Simulation summary

formula & space group & case & theory & remark & result & experiment \\
\hline
HfTi2VO8 & P2/m, No. 10 & - & DFT (PBEsol) & - & maximum atom-resolved spin moment 0.949 Bohr magnetons & - \\
Cs4AgAu3O4 & Fmm2, No. 42 & - & PBE+D3(BJ) & doubtful & harmonic mean of the directional hole effective masses 3.836 mₑ & - \\
NaLiTaNbS6 & R3 & - & DFT (PBE) & - & harmonic mean of the directional hole effective masses 1.075 mₑ; ω_max(Γ) of the simulation cell 447.4 cm-1 & - \\
Zr5C2N3(100) surface & C2/m, No. 12 & thickness t = 10.9 Å & DFT (PBEsol) & - & vacuum work function 2.6 eV & - \\
WMo4 & C2/m, No. 12 & Mo-site Ta (next to 6 Mo and 2 W), Ta doping level: 12.5% & PW91 & - & DOS within ~0.4 eV of E_F 0.551 states/eV per atom & - \\
tetragonal HfO2 & - & Hf-site Y, substitution level 1/8 & DFT (PBEsol) & - & a 3.594 angstrom; c 5.131 angstrom; avg. dopant–NN distance (8 neighbors) 2.316 angstrom; relative change in volume per atom 2.401 % & - \\
CaLi2 & - & (10-10) slab, ~11 Å thick, outermost Ca replaced by Y & DFT (PBE) & - & vacuum work function 3.1 eV & - \\
4H-ZnS & - & (0001) biaxial strain, ε_∥ = +1.6% & HSEsol & - & computed largest eigenvalue gap in the neighborhood of the Fermi level 3.221 eV; computed occupied-unoccupied gap 3.221 eV & unstrained ZnS (4H, P63mc): band gap = 3.85 eV \\
Li2NbBiO6(11-20) surface & R-3, No. 148 & thickness t = 10.5 Å & DFT (PBE) & - & conduction band minimum below the vacuum level 6.3 eV & - \\
TiGeO4 & Cmmm & (010) surface, 16.1 Å film & vdW-DF-cx & - & computed smallest direct gap 1.063 eV & - \\
SnBi & Imm2 & neutral Sn vacancy, under +2.4% of biaxial strain in the (100) plane, 32-atom cell, Sn-rich & DFT (PBE) & doubtful: it includes the strain energy of another functional's geometry & formation energy E_f 0.3 eV & - \\
Ge3Si(100) surface & C2/m, No. 12 & d_slab = 13.0 Å, hydrogen termination & vdW-DF & doubtful: it includes the strain energy of another functional's geometry & surface formation energy with respect to the bulk and H2 molecules 0.301 J/m^2 & - \\